| Crystal | Symmetry | Theory | Result | observed |
|---|---|---|---|---|
| Be3CrO6 | P31m | DFT-r2SCAN | ρ 3.08 g/cc; energy relative to competing phases 143 meV per atom; cohesive energy Ec 5.51 eV per atom | - |
| L12 In3Sc | - | DFT-r2SCAN | ρ 7.14 g/cc; cohesive energy Ec 3.20 eV per atom; N(EF) 0.52 per eV per atom | - |
| NbV2 | Fd-3m | DFT-PBE | ρ 7.07 g/cc; energy relative to competing phases 13 meV per atom; cohesive energy Ec 5.96 eV per atom; N(EF) 1.91 per eV per atom | - |
| tellurium dioxide | P2_1 | r2SCAN+rVV10 | ρ 5.80 g/cc; energy relative to competing phases 25 meV per atom; cohesive energy Ec 3.83 eV per atom | TeO2 (P41212): cohesive energy 241.8 kcal/mol, or 3.495 eV per atom; TeO2 (paratellurite, P41212): density 6.043 g/cm³ (from unit cell) |
| barium samarium tantalate | I4/m | DFT-r2SCAN | ρ 7.48 g/cc; energy relative to competing phases -61 meV per atom | - |
| InSn2Yb2 | Cmmm | DFT-r2SCAN | ρ 9.00 g/cc; energy relative to competing phases 16 meV per atom; cohesive energy Ec 3.21 eV per atom; N(EF) 0.56 per eV per atom | - |
| sodium aluminate | I-42d | DFT-r2SCAN | ρ 2.81 g/cc; energy relative to competing phases 12 meV per atom; cohesive energy Ec 5.39 eV per atom | NaAlO2 (β, Pna21): density 2.693 g/cm³ |
| Br2CZr2 MXene | - | rev-vdW-DF2 | ρ 5.89 g/cc; energy relative to competing phases -121 meV per atom; N(EF) 0.24 per eV per atom | - |
| AlBrLa | P-3m1 | r2SCAN+rVV10 | ρ 4.49 g/cc; energy relative to competing phases 18 meV per atom; cohesive energy Ec 4.47 eV per atom; N(EF) 0.44 per eV per atom | - |
| Ag5Ge | R32 | DFT-r2SCAN | ρ 9.79 g/cc; energy relative to competing phases 90 meV per atom; cohesive energy Ec 2.95 eV per atom; N(EF) 0.30 per eV per atom | - |
| HfTaTc | I4mm | DFT-r2SCAN | ρ 14.39 g/cc; energy relative to competing phases 27 meV per atom; cohesive energy Ec 7.24 eV per atom; N(EF) 0.64 per eV per atom | - |
| PaPtP | P-6m2 | DFT-r2SCAN | ρ 13.34 g/cc; energy relative to competing phases -29 meV per atom; cohesive energy Ec 6.37 eV per atom; N(EF) 0.24 per eV per atom | - |
| BiTeI | Pnma | r2SCAN+rVV10 | ρ 6.92 g/cc; energy relative to competing phases 34 meV per atom; cohesive energy Ec 2.54 eV per atom | BiTeI (P3m1): density 6.91 g/cm³ (experimental density) |
| Ga2PtRh | P2_1 | DFT-r2SCAN | ρ 12.55 g/cc; energy relative to competing phases 46 meV per atom; cohesive energy Ec 4.87 eV per atom; N(EF) 0.46 per eV per atom | - |
| ThSbAs | I4/mmm | r2SCAN+rVV10 | ρ 8.95 g/cc; energy relative to competing phases 26 meV per atom; cohesive energy Ec 5.21 eV per atom; N(EF) 0.26 per eV per atom | - |
| O2Sc2Se11Ta4 | P-1 | r2SCAN+rVV10 | ρ 6.45 g/cc | - |
| Ni12P7Sc2 | P-6 | DFT-r2SCAN | ρ 6.82 g/cc; energy relative to competing phases -27 meV per atom; cohesive energy Ec 4.97 eV per atom; N(EF) 0.52 per eV per atom | - |
| AsCuNa | P4/nmm | DFT-PBE | ρ 4.68 g/cc; energy relative to competing phases 15 meV per atom; cohesive energy Ec 2.79 eV per atom; N(EF) 0.46 per eV per atom | - |
| AgBiLi2Se3 | P-1 | r2SCAN+rVV10 | ρ 5.74 g/cc; energy relative to competing phases 65 meV per atom; cohesive energy Ec 3.18 eV per atom | - |
| Pb2BiBrCl6 | Immm | r2SCAN+rVV10 | ρ 5.83 g/cc; energy relative to competing phases 137 meV per atom; cohesive energy Ec 2.99 eV per atom | - |
| Cl2Ru6Sc7 | I4/mmm | r2SCAN+rVV10 | ρ 6.46 g/cc; energy relative to competing phases 40 meV per atom; cohesive energy Ec 5.68 eV per atom; N(EF) 0.44 per eV per atom | - |
| NaPd3Si2 | Imma | DFT-PBEsol | ρ 6.80 g/cc; N(EF) 0.23 per eV per atom | NaPd3Si2 (orthorhombic, Imm2): density 6.68 g/cm³ (directly measured, not X-ray density) |
| beta-tin monosulfide | Cmcm | vdW-DF3-opt2 | ρ 5.23 g/cc; energy relative to competing phases 12 meV per atom | SnS (orthorhombic, Pnma): density 5.08 g/cm³ |
| AlKS4Si | I-4 | DFT (LDA) | ρ 2.28 g/cc | - |